Computed values

formula & symmetry & case & functional & remark & result \\
\hline
the aqueous cleavage of the Si-F bond of Si(OH)3-F by water & - & 4 further explicit waters, in pure water, associative path & ωB97M-V/SMD//B3LYP-D4 & this method missed its lab check & ΔG‡ at 25 °C (maximum rise in G from the reactants or any prior minimum) 73.6 kJ/mol; log10(k_Eyring/s⁻¹) per bond at 25 °C in pure water -0.1 \\
bare Ru(0001) & - & band of the antisymmetric C-H stretch of CH3 bonded to N (the 3rd highest in wavenumber of 3 such; one mode per cell) at the reacting site after the step Ta(NMe2)5 → Ta(NMe2)4* + NMe2*, 1.0 nm² cell & r²SCAN+rVV10 & not checked against measurements; the product may have lower forms & per-cell infrared absorption intensity for light polarized normal to the surface 1.2 km/mol \\
a-Si₃N₄ (NH₂ areal density = 4.3 nm⁻², NH areal density = 4.3 nm⁻²) & - & etch step (*N)2(*NH)Si(NH2) + HF(g) + H2O(g) → (*N)2(*NH)SiF + H2O(g) + NH3(g) (HF replacing NH2, with H2O as the proton's relay), at the Si that starts bonded to N at 1.71, N at 1.71, N at 1.81 and N at 1.85 Å, whose 1.71 Å bond breaks, 1.16 nm² cell & r²SCAN+rVV10 & one patch of a glass that a learned potential made; one site of one small amorphous model; the saddle covers only part of the step; the surface is metastable, as it has a lower form & zero-point energy correction to the barrier relative to the adsorbed reactant 0.05 eV; zero-point energy correction to the TS energy with respect to the isolated reactants 0.24 eV \\
OH-bearing amorphous Al₂O₃ in reconstructed form, with OH exchanged for Cl at 5.4 per nm² & - & recoil ejection of AlCl2 from the surface, kick along the outward normal to the group AlCl2 as a whole, which has 2 Al-O bonds to the surface and whose Al lies 1.77 Å below the highest atom, 1.11 nm² cell at 0 K, one trajectory after a recoil of 23.68 eV & r²SCAN molecular dynamics & a learned potential made the glass & net potential-energy increase ΔE_p after 7.9 fs 1.25 eV; net potential-energy increase ΔE_p after 15.9 fs 3.06 eV; net potential-energy increase ΔE_p after 24.04 fs 4.56 eV; net potential-energy increase ΔE_p after 32.35 fs 5.80 eV; net potential-energy increase ΔE_p after 40.85 fs 7.00 eV; net potential-energy increase ΔE_p after 51.08 fs 8.27 eV \\
amorphous gallium zinc oxide with an atomic Ga:Zn ratio of 5:1 & - & Ga atom (bonded to 4 O; 3.55 Å from the defect) at an O vacancy holding two H (charge +2; as one H on metal and a hydroxyl; the missing O was bonded to 3 Ga; nearest metals Ga at 1.6 Å, Ga at 2.6 Å, Ga at 3.0 Å, Ga at 3.3 Å and Ga at 3.3 Å) & LAK on r²SCAN geometries & such values missed their lab check; a learned potential made the glass & C_Q (e²qQ/h) of ⁷¹Ga 14.1 MHz \\
C5H5 overlayer on Al-terminated Ni₂Al₃(101̄1) & - & 1.21 nm² cell & r²SCAN+rVV10//rev-vdW-DF2 & not checked against measurements & ΔE_f per adsorbate at 0.8 nm^-2 vs. CH₄(g) and H₂(g), mean 5.03 eV; ΔE_f per adsorbate at 1.7 nm^-2 vs. CH₄(g) and H₂(g), mean 5.19 eV; ΔE_f per adsorbate at 2.5 nm^-2 vs. CH₄(g) and H₂(g), mean 5.31 eV; ΔE_f per adsorbate at 3.3 nm^-2 vs. CH₄(g) and H₂(g), mean 5.52 eV; ΔE_f per adsorbate at 4.1 nm^-2 vs. CH₄(g) and H₂(g), mean 5.94 eV; ΔE_f per adsorbate at 5.0 nm^-2 vs. CH₄(g) and H₂(g), mean 6.30 eV \\
(101) surface of α-cristobalite SiO₂ with 4.9 Q³ silanols/nm² & - & band of the bend of CH bonded to two C and Hf (mixed with the C-C stretch of CH bonded to two C and Hf; the 3rd highest in wavenumber of 6 such; 4 modes per cell) at the reacting site after the step O-H* + HfCp2Cl2 → O-Hf(C5H5)2Cl* + HCl, 1.6 nm² cell & rev-vdW-DF2 & not checked against measurements; the product may have lower forms & per-cell infrared absorption intensity for light polarized normal to the surface 3.3 km/mol \\
pristine Cu(111) & - & surface Cu atom (bonded to 9 Cu, and to N of the adsorbate; 0.1 Å above the adsorbate-free surface's top heavy atom; one of 2 alike) beside the adsorbed product of the step NH3 → NH2* + H* (NH3 dissociates at a bond to H), coverage 1.14 per nm² & RPBE ΔSCF on r²SCAN+rVV10 geometries & the product may have lower forms & E_B(Cu 2p3/2) (E_F = 0, calibrated to one experimental line) 932.51 eV; E_B(Cu 2p3/2) − E_B(substrate Cu 2p3/2) -0.30 eV \\
α-GaN & - & calcium–manganese complex (Ca_Ga–Mn_Ga), charge -1, spin 2, about Cs symmetry, nucleus: Ga with 4 N at 1.92 to 1.96 Å, 3.21 Å from the atom with the most spin, mean of 2 alike & PBEsol on HSE06 geometries & - & nuclear quadrupole coupling constant (NQCC) of gallium-69 -4.47 MHz; Voronoi atomic spin population ρ 0.016 electrons \\
ZB GaAs & - & copper–lithium complex (Cu_Ga–Liᵢ), charge -1 & r2SCAN & - & As Bader charge averaged over 3 atoms located 2.3 Å from the center of the defect -0.68 e; Ga Bader charge averaged over 3 atoms located 3.3 Å from the center of the defect 0.57 e; Q_As (Bader, single atom at r = 3.5 Å from the defect centre) -0.60 e; As Bader charge averaged over 3 atoms located 3.8 Å from the center of the defect -0.74 e; Q_Ga (Bader, single atom at r = 4.1 Å from the defect centre) 0.66 e; Ga Bader charge averaged over 3 atoms located 4.9 Å from the center of the defect 0.66 e \\
surface reaction AlH(CH₃)₂(a) → Al(CH₃)₂(a) + H(a) on the Al termination of θ-CuAl₂(001) in the presence of preadsorbed Cl (9.6 atoms per nm²) & - & 1.46 nm² cell & harmonic transition-state theory on r²SCAN+rVV10//rev-vdW-DF2 & the same calculation in rev-vdW-DF2 missed its lab check on clean surfaces' barriers; the layer has a lower arrangement that the search missed; the surface itself rearranges; the layer rearranges into a higher form than its reference, and a lower one may exist; may include a further rebuilding of the surface; any barrier to entering the layer is left out & log10 of the reactive sticking probability at 300 °C, assuming no blocking by the layer 0.0 \\
monoclinic ZrO2 & P21/c & N on O's site, on the O site with 3 Zr neighbours at a mean 2.09 Å, net spin 0 μB at charge +1 and 1 μB at charge 0 & HISS & one charge is never the lowest (negative U); a lower electronic state was found; one vibration describes it poorly; from an extrapolated curve; such values missed their lab check & electron–phonon coupling strength (Huang–Rhys factor) in charge state 0, from the geometry of charge state +1 110 \\
bare Rh(111) & - & ordered monolayer of the thiol C11H22S (R-SH → RS* + ½ H2, R = undec-10-enyl), 4.02 molecules per nm², 1 per cell & BEEF-vdW on rev-vdW-DF2 geometries & this kind of calculation missed its lab check; such changes were mostly too negative & ΔΦ -1.15 eV \\
hydroxyl-terminated monoclinic HfO₂(1̄11) with 2.3 terminal and 2.3 bridged OH per nm² & - & band of the torsion of OH bonded to Hf (mixed with the motion of the slab's own bonds; one mode per cell) at the reacting site before the step O-H* + TaCl5 → O-TaCl4* + HCl, 1.3 nm² cell & PBEsol & such values missed their lab check in r2SCAN+rVV10; less sure, as it couples to atoms that were held & ν̃_harm 553 cm^-1 \\
substitutional Al on Ir sites at the IrAl(110)/O-terminated α-quartz SiO₂(0001) coincidence interface & - & one antisite atom per 1.27 nm², matched at 10:6 surface cells, rotated by 0°, SiO2 strained by 1.4% and -0.6% & RPBE & not checked against measurements; an idealized interface, with no sites tried inside the SiO2; the partner has distorted & solute binding energy at the most stable site relative to a substitutional site in bulk IrAl, negative if bound -4.69 eV \\
ferroelectric LiNbO3 & R3c & Er on Li's site, with the pure elements as reservoirs & r²SCAN with HSE06 band edges & the guest's 4f shell is frozen; not checked against measurements & formation energy (E_F = E_g/2) -4.71 eV; stable charge state q at midgap E_F 2 e \\